Task: estimate the phonons at Γ and the response to a field (r²SCAN+rVV10) result for Zn2SiSe4 [I-42m] (temperature: 600, carriers: holes, doping: 19).
Answer: static permittivity, as AMSET was given it 8.9 and polar phonon's effective energy 28 meV

Task: estimate the r²SCAN+rVV10 result for MnIr2 [I4/mmm].
Answer: energy of formation -0.28 eV/atom

Q: What does r2SCAN meta-GGA give for PdAl4Si [R-3m]?
A: The shear modulus is 37 GPa and the Young's modulus is 99 GPa.

Task: estimate the r2SCAN meta-GGA result for the (102) Nb5GaB2 surface [I4/mcm].
Answer: work function 4.07 eV

Task: estimate the r2SCAN meta-GGA result for orthorhombic dicalcium silicide [Pnma].
Answer: lattice thermal conductivity along a at 300 K by the Boltzmann equation in r2SCAN 2.22 W/(m K), lattice thermal conductivity along b at 300 K by the Boltzmann equation in r2SCAN 2.54 W/(m K), lattice thermal conductivity along c at 300 K by the Boltzmann equation in r2SCAN 2.50 W/(m K), free path beyond which half of the heat is carried at 300 K by the Boltzmann equation in r2SCAN 12.4 nm, mean lattice thermal conductivity with one isotope of each element at 300 K by the Boltzmann equation in r2SCAN 2.44 W/(m K) and share of the heat-carrying phonons' scattering that is by four-phonon collisions at 300 K by the Boltzmann equation in r2SCAN 7.3 %

Q: What does r2SCAN meta-GGA give for the (21-30) AuGaO2 surface [P63/mmc]?
A: The surface energy is 1.07 J/m2.

Task: estimate the HSE06 hybrid DFT result for perovskite lanthanum tungsten nitride.
Answer: complexity factor of the electrons in HSE06 4.4, electron mass in HSE06, in the lightest direction 0.80 mₑ, electron mass in HSE06, in the heaviest direction 1.14 mₑ, least vertical distance from the electrons' band to the next, near its edge, in HSE06 0.08 eV, assured complexity factor of the electrons in HSE06 4.4 and assured density-of-states mass of the electrons in HSE06 2.69 mₑ

Task: estimate the r2SCAN meta-GGA result for Ba5Mo2N7 [P-1].
Answer: static permittivity 18.2